crystal & symmetry & case & functional & remark & result & experiment \\
\hline
CdAl4B7 & P-3m1 & - & DFT-r2SCAN & - & shear modulus 75 GPa; tensile modulus 187 GPa & - \\
Ru4ZnGeSi3 & Cmcm & - & DFT-r2SCAN & - & volumetric mass density 8.96 g cm⁻³; energy above the lowest-energy combination of other phases 88 meV per atom; atomization energy per atom 5.39 eV atom⁻¹; DOS at the Fermi level 0.21 per eV per atom & - \\
Sn$_{6}$NbZr$_{11}$ & #162 & (11$\bar{2}$0) surface & DFT-r2SCAN & - & surface energy σ 1.61 J m-2 & - \\
ReAu11Bi6Sb12Te6 & P3 & (10-10) surface & DFT-r2SCAN & - & surface energy σ 0.44 J m-2 & - \\
BeMgTe$_{2}$ & #122 & - & DFT-HSE06 & - & calculated bandgap energy 2.86 eV & - \\
ScZrNbAl3 & R3m & (21-31) surface & DFT-r2SCAN & - & surface energy σ 1.81 J m-2 & - \\
WTeS & #8 & - & the study of doping limits (r2SCAN+rVV10, against HSE06's band edges) & - & n-type dopability limit below the conduction-band minimum (CBM) -0.75 eV & - \\
Al$_{2}$GaCuLi$_{2}$Ge$_{6}$N$_{12}$ & #7 & (1 2 0) surface & DFT-r2SCAN & may be polar & surface energy σ 1.91 J m-2 & - \\
HfO2 & P42/nmc & - & DFT-r2SCAN & - & volumetric mass density 10.50 g cm⁻³; energy above the lowest-energy combination of other phases 48 meV per atom; atomization energy per atom 7.77 eV atom⁻¹ & HfO2 (phase not stated): cohesive energy 7.98 eV per atom (atomization enthalpy at 298 K, from measured heats, thermochemical cycle); HfO2 (tetragonal, P42/nmc): density 10 g/cm³ (high-temperature form) \\
MoSc$_{3}$O$_{6}$ & #148 & (0001) surface & r2SCAN+U & may be polar & surface energy σ 1.64 J m-2 & - \\
TaNiYCaO$_{6}$ & #4 & (0 0 1) surface, against: GaAs & band alignment (HSE06, as a correction to r2SCAN+U) & from the mean of two faces 1.5 eV apart; about 1.6 eV more on a face of like energy & valence-band discontinuity ΔE$_{v}$ seen by holes from GaAs (HSE06 hybrid functional) 0.78 eV & - \\
Sn$_{7}$Ga$_{31}$TcSb$_{16}$AsTe$_{8}$ & #8 & - & r2SCAN+rVV10 & - & net spin moment 0.00 μB per atom & - \\
CrSiF6 & P-1 & - & r2SCAN+U+rVV10 & - & volumetric mass density 3.58 g cm⁻³; energy above the lowest-energy combination of other phases -30 meV per atom & - \\
potassium trithiostannate (K$_{2}$SnS$_{3}$) & #62 & - & DFT-HSE06 & - & calculated direct band gap 1.83 eV; calculated electronic band gap E$_{g}$ with SOC included 1.83 eV & - \\
pyrite-type osmium disulfide & #205 & (1 1 0) surface & DFT-r2SCAN & - & surface energy σ 1.80 J m-2 & - \\
Tl8Ge5O14 & R-3c & (10-14) surface & DFT-r2SCAN & - & surface energy σ 0.27 J m-2 & - \\
Ce$_{4}$O$_{5}$ & #87 & - & DFT-r2SCAN & - & bulk modulus B 99 GPa & - \\
Ru$_{15}$WTi$_{16}$ & #225 & - & DFT-r2SCAN & - & bulk modulus B 228 GPa & - \\
HgSrS$_{2}$ & #58 & - & DFT-HSE06 & - & calculated direct band gap 3.66 eV; calculated electronic band gap E$_{g}$ with SOC included 3.55 eV & - \\
Zn$_{23}$CuO$_{24}$ & #65 & (0 2 1) surface & DFT-r2SCAN & - & surface energy σ 1.01 J m-2 & - \\
ZrIn$_{7}$Lu$_{27}$N$_{35}$H & #1 & - & DFT-r2SCAN & - & ΔH$_{f}$ -1.60 eV atom⁻¹ & - \\
LaYO$_{4}$ & #11 & - & r2SCAN+rVV10 & - & volume 14.0 Å³ per atom & - \\
In24GeBi22Te & Pmm2 & - & r2SCAN+rVV10 & - & volume 30.3 Å³ per atom & - \\
Pt$_{6}$Ir$_{2}$WNb$_{3}$ & #25 & - & DFT-r2SCAN & - & energy above the lowest-energy combination of other phases 41 meV per atom; DOS at the Fermi level 0.52 per eV per atom & - \\
NaMgZnAlTe4 & Pc & - & DFT-r2SCAN & - & volume 32.8 Å³ per atom & - \\
Th$_{2}$C & #164 & - & DFT-r2SCAN & - & volume 24.8 Å³ per atom & - \\
MgSr$_{2}$Sb$_{2}$ & #132 & - & r2SCAN+rVV10 & - & mean surface energy of the equilibrium morphology 0.52 J m-2; area fraction of the dominant facet family in the Wulff shape 65 %; flatness of the crystal's equilibrium form 1; particle elongation (Gibbs–Wulff construction) 1.41; Wulff shape sphericity Ψ 0.87; 5 nm particle formation energy -0.904 eV atom⁻¹ & - \\
Nb$_{3}$CsO$_{6}$ & #167 & - & r2SCAN+rVV10 & - & calculated direct band gap 0.29 eV & - \\
Co$_{4}$ThB & #191 & - & DFT-r2SCAN & - & volume 12.7 Å³ per atom & - \\
PtGeAs & P213 & - & DFT-r2SCAN & - & calculated bandgap energy 0.00 eV & - \\
Ni17Ga6O26 & P1 & - & r2SCAN+U & - & ΔH$_{f}$ -1.49 eV atom⁻¹ & - \\
LiHf3NiPt2AlSn2 & Imm2 & - & DFT-PBEsol & - & bulk modulus B 144 GPa & - \\